We ran r2SCAN on HSE06 geometries on the Ti-O pair (Ti_In–O_i) in bixbyite In2O3 (space group Ia-3) (charge 0, spin 1/2, on the In site with 6 O at a mean 2.19 Å, about C1 symmetry, nucleus: In with 6 O at 2.12 to 2.20 Å, 3.76 Å from the atom with the most spin) (remark: this charge is never the stable one; the isotropic part lacks core polarization) and found that its A_iso(¹¹⁵In) is -51.7 MHz and its axial component of the ¹¹⁵In hyperfine tensor, (A∥ − a_iso)/2 is 1.79 MHz.